DFT results

Formula & Symmetry & Theory & Result \\
\hline
Pd3S4 & Fd-3m & r2SCAN & transport spin polarization (negative if minority spins dominate) 0.00 %; lowest Drude plasma frequency in any crystal direction 1.89 eV; plasma frequency maximized over polarization directions 1.89 eV; ρ0λ 43.7 10⁻¹⁶ Ω m²; ρ × λ (best axis) 43.7 10⁻¹⁶ Ω m²; ρλ figure of merit along the least favorable axis 43.7 10⁻¹⁶ Ω m² \\
LiTiO2 & I41/amd, #141 & r2SCAN+rVV10 & transport spin polarization (negative if minority spins dominate) 0.00 %; Fermi velocity (RMS average) 3.25 10⁵ m/s; lowest Drude plasma frequency in any crystal direction 1.80 eV; ρ0λ 20.9 10⁻¹⁶ Ω m²; ρ × λ (best axis) 16.6 10⁻¹⁶ Ω m²; ρλ figure of merit along the least favorable axis 44.1 10⁻¹⁶ Ω m² \\
Ba2TaNb4O9 & P4/mmm, #123 & r2SCAN & transport spin polarization (negative if minority spins dominate) 0.00 %; lowest Drude plasma frequency in any crystal direction 0.87 eV; plasma frequency maximized over polarization directions 3.69 eV; ρ0λ 31.5 10⁻¹⁶ Ω m²; ρ × λ (best axis) 21.7 10⁻¹⁶ Ω m²; ρλ figure of merit along the least favorable axis 325.9 10⁻¹⁶ Ω m² \\
Ni2ZnAl & Fm-3m, #225 & r2SCAN & transport spin polarization (negative if minority spins dominate) 0.00 %; lowest Drude plasma frequency in any crystal direction 7.16 eV; plasma frequency maximized over polarization directions 7.16 eV; ρ0λ 6.7 10⁻¹⁶ Ω m²; ρ × λ (best axis) 6.7 10⁻¹⁶ Ω m²; ρλ figure of merit along the least favorable axis 6.7 10⁻¹⁶ Ω m² \\
TlIn4 & I4/m, #87 & r2SCAN+rVV10 & transport spin polarization (negative if minority spins dominate) 0.00 %; Fermi velocity (RMS average) 13.98 10⁵ m/s; lowest Drude plasma frequency in any crystal direction 8.80 eV; ρ0λ 9.3 10⁻¹⁶ Ω m²; ρ × λ (best axis) 9.1 10⁻¹⁶ Ω m²; ρλ figure of merit along the least favorable axis 9.4 10⁻¹⁶ Ω m² \\
L12 Ni3Ge & Pm-3m, #221 & r2SCAN & transport spin polarization (negative if minority spins dominate) 0.00 %; lowest Drude plasma frequency in any crystal direction 1.91 eV; plasma frequency maximized over polarization directions 1.91 eV; ρ0λ 25.3 10⁻¹⁶ Ω m²; ρ × λ (best axis) 25.3 10⁻¹⁶ Ω m²; ρλ figure of merit along the least favorable axis 25.3 10⁻¹⁶ Ω m² \\
NdW6S8 & R-3, #148 & r2SCAN+rVV10 & transport spin polarization (negative if minority spins dominate) 0.00 %; Fermi velocity (RMS average) 2.41 10⁵ m/s; lowest Drude plasma frequency in any crystal direction 1.07 eV; ρ0λ 46.4 10⁻¹⁶ Ω m²; ρ × λ (best axis) 21.8 10⁻¹⁶ Ω m²; ρλ figure of merit along the least favorable axis 106.3 10⁻¹⁶ Ω m² \\
Nb5Ga3 & I4/mcm, #140 & r2SCAN & transport spin polarization (negative if minority spins dominate) 0.00 %; lowest Drude plasma frequency in any crystal direction 2.00 eV; plasma frequency maximized over polarization directions 3.75 eV; ρ0λ 22.7 10⁻¹⁶ Ω m²; ρ × λ (best axis) 13.8 10⁻¹⁶ Ω m²; ρλ figure of merit along the least favorable axis 33.3 10⁻¹⁶ Ω m² \\
Sc2CoP & Amm2 & r2SCAN & transport spin polarization (negative if minority spins dominate) 0.00 %; lowest Drude plasma frequency in any crystal direction 1.64 eV; plasma frequency maximized over polarization directions 3.16 eV; ρ0λ 27.3 10⁻¹⁶ Ω m²; ρ × λ (best axis) 15.6 10⁻¹⁶ Ω m²; ρλ figure of merit along the least favorable axis 56.0 10⁻¹⁶ Ω m² \\
rock-salt TiC & Fm-3m & r2SCAN & transport spin polarization (negative if minority spins dominate) 0.00 %; lowest Drude plasma frequency in any crystal direction 3.89 eV; plasma frequency maximized over polarization directions 3.89 eV; ρ0λ 23.2 10⁻¹⁶ Ω m²; ρ × λ (best axis) 23.2 10⁻¹⁶ Ω m²; ρλ figure of merit along the least favorable axis 23.2 10⁻¹⁶ Ω m² \\
BaOs4Sb12 & Im-3, #204 & r2SCAN & transport spin polarization (negative if minority spins dominate) 0.00 %; lowest Drude plasma frequency in any crystal direction 1.92 eV; plasma frequency maximized over polarization directions 1.92 eV; ρ0λ 35.4 10⁻¹⁶ Ω m²; ρ × λ (best axis) 35.4 10⁻¹⁶ Ω m²; ρλ figure of merit along the least favorable axis 35.4 10⁻¹⁶ Ω m² \\
Zr2Be2In & P4/mbm, #127 & r2SCAN & transport spin polarization (negative if minority spins dominate) 0.00 %; lowest Drude plasma frequency in any crystal direction 2.90 eV; plasma frequency maximized over polarization directions 3.65 eV; ρ0λ 19.1 10⁻¹⁶ Ω m²; ρ × λ (best axis) 14.1 10⁻¹⁶ Ω m²; ρλ figure of merit along the least favorable axis 23.3 10⁻¹⁶ Ω m² \\
YNb2Al4 & I4/mmm, #139 & r2SCAN & transport spin polarization (negative if minority spins dominate) 0.00 %; lowest Drude plasma frequency in any crystal direction 3.42 eV; plasma frequency maximized over polarization directions 4.18 eV; ρ0λ 18.5 10⁻¹⁶ Ω m²; ρ × λ (best axis) 14.2 10⁻¹⁶ Ω m²; ρλ figure of merit along the least favorable axis 21.9 10⁻¹⁶ Ω m² \\
Hf2Pt & I4/mmm, #139 & r2SCAN & transport spin polarization (negative if minority spins dominate) 0.00 %; lowest Drude plasma frequency in any crystal direction 5.22 eV; plasma frequency maximized over polarization directions 5.37 eV; ρ0λ 11.9 10⁻¹⁶ Ω m²; ρ × λ (best axis) 11.7 10⁻¹⁶ Ω m²; ρλ figure of merit along the least favorable axis 12.3 10⁻¹⁶ Ω m² \\
Pt2Si & P-62m & r2SCAN & transport spin polarization (negative if minority spins dominate) 0.00 %; lowest Drude plasma frequency in any crystal direction 3.62 eV; plasma frequency maximized over polarization directions 4.54 eV; ρ0λ 22.5 10⁻¹⁶ Ω m²; ρ × λ (best axis) 16.7 10⁻¹⁶ Ω m²; ρλ figure of merit along the least favorable axis 27.3 10⁻¹⁶ Ω m² \\
HfTi3 & P63/mmc & r2SCAN & transport spin polarization (negative if minority spins dominate) 0.00 %; lowest Drude plasma frequency in any crystal direction 3.60 eV; plasma frequency maximized over polarization directions 3.60 eV; ρ0λ 13.3 10⁻¹⁶ Ω m²; ρ × λ (best axis) 12.1 10⁻¹⁶ Ω m²; ρλ figure of merit along the least favorable axis 14.1 10⁻¹⁶ Ω m² \\